First-principles data

[rev-vdW-DF2] monoclinic YInSeS₂ (space group Cm, monoclinic): ΔE_mix vs. P3m1 YInSe₃ and P3m1 YInS₃ = 31.89 meV per atom